At the DFT-PBE level, CuSnO3 in R-3 (at the lattice parameters of MnSnO3) shows a mean distance to the nearest neighbour of 2.101 Å and a mean distance from the Cu site to its 6 nearest neighbours of 2.206 Å.